DFT results

rev-vdW-DF2 predicts that the H-elimination step SiHN(CH2CH(CH3)(O))(CH3)2(ad) → SiN(CH2CH(CH3)(O))(CH3)2(ad) + H(ad) on Ni(111) has a silicon-hydrogen distance in the activated complex (bond being broken) of 2.15 angstrom, an absolute value of the transition-state imaginary frequency, frozen slab of 505 cm^-1, a Q_ads^TS (Bader, net) of 0.33 e and a ΔE_ZPE‡ for the forward reaction of -0.07 eV.
rev-vdW-DF2 gives dissociation of adsorbed Si3H8 into SiH3SiHSiH3* and H* on Si-terminated Mo3Si(110) bearing 3.7 PF3 per nm² (1.35 nm² surface supercell) (remark: the barrier may be too high, as the path starts above the reactants' lowest state; the layer rearranges into a higher form than its reference, and a lower one may exist) a silicon-hydrogen distance in the activated complex (bond being broken) of 2.13 angstrom, an absolute value of the transition-state imaginary frequency, frozen slab of 437 cm^-1, a Q_ads^TS (Bader, net) of -0.34 e and a ΔE_ZPE‡ for the forward reaction of -0.07 eV.
rev-vdW-DF2 predicts that SiH3Cl* scission to SiH2Cl* + H* on Si-terminated RhSi (011) (MnP structure type, axis convention b < a < c) precovered by 10.1 F nm⁻² (1.58 nm² surface supercell) (remark: the layer has a lower arrangement that the search missed; the saddle has no imaginary mode on a rigid slab; the surface itself rearranges; counts from the reactant's rearranged layer; may include a further rebuilding of the surface; the saddle is mainly another motion than the bond's breaking) has a silicon-hydrogen distance in the activated complex (bond being broken) of 1.50 angstrom, a Q_ads^TS (Bader, net) of 0.15 e and a ΔE_ZPE‡ for the forward reaction of 0.00 eV.
rev-vdW-DF2 predicts that the reaction SiH2Cl2* → SiHCl2* + H* on Co/Si-terminated CoSi(100) precovered with 4.3 PF3 per nm² (1.17 nm² cell) has a silicon-hydrogen distance in the activated complex (bond being broken) of 2.21 angstrom, an absolute value of the transition-state imaginary frequency, frozen slab of 364 cm^-1, a Q_ads^TS (Bader, net) of -0.10 e and a ΔE_ZPE‡ for the forward reaction of -0.05 eV.
rev-vdW-DF2 predicts that Si3H8(ads) → SiH3SiHSiH3(ads) + H(ads) on MoSi2(112) (tetragonal, Si termination, F precoverage 14.5 nm⁻²) (1.24 nm² surface supercell) (remark: the layer has a lower arrangement that the search missed; the surface itself rearranges; counts from the reactant's rearranged layer; may include a further rebuilding of the surface) has a silicon-hydrogen distance in the activated complex (bond being broken) of 2.10 angstrom, an absolute value of the transition-state imaginary frequency, frozen slab of 772 cm^-1, a Q_ads^TS (Bader, net) of -0.12 e and a ΔE_ZPE‡ for the forward reaction of -0.03 eV.